DFT-r2SCAN run on GaAl3Cu4Se2Te6 in P1 (remark: doubtful: the gap is so narrow that the bands may be inverted) finished: hole mass (harmonic mean over directions) = 0.510 m_e
DFT-r2SCAN run on skippenite (Bi2Se2Te) in R-3m, Li at the Bi position (LiBi), 1 in 14 (remark: doubtful: it includes the strain energy of another functional's geometry) finished: substitution energy = 0.17 eV
DFT-PBEsol run on PbFCl-type CaFCl, under +1.2% of biaxial strain in the (001) plane finished: calculated widest gap near the Fermi level = 5.526 eV, calculated gap between filled and empty levels = 5.526 eV
DFT (LDA) run on Hf2Sn2S7Se in Pm, neutral Se-on-Sn antisite (next to 6 S), 24-atom cell, from the pure elements (remark: doubtful: it includes the strain energy of another functional's geometry) finished: defect formation energy = 1.75 eV